DFT results

r²SCAN run on Mg₅Zr₄ intermetallic (I4/mmm), (110) face, slab thickness = 13.9 Å finished: workfunction = 3.74 eV
SCAN run on CoPtNi2Al4 (I4/mmm), neutral Co-on-Pt antisite, 32-atom cell finished: DOS within ~0.4 eV of E_F = 0.323 states/eV per atom, spin polarization near the Fermi level = -1.54 %, M_tot per cell = 7.496 Bohr magnetons, largest single-site spin moment (m_max) = 1.400 Bohr magnetons
r²SCAN run on MgZn₅S₅Se (P3m1) finished: a-axis lattice constant = 3.871 Å, lattice constant c = 19.02 Å
r²SCAN run on Sc₂ZrN₂ (scandium zirconium nitride) (R3̄m), (112̄0) face, slab thickness = 8.0 Å finished: mean nearest-neighbor separation = 2.120 Å, geometric slab thickness excluding atomic radii = 6.489 Å, smallest interatomic separation = 2.019 Å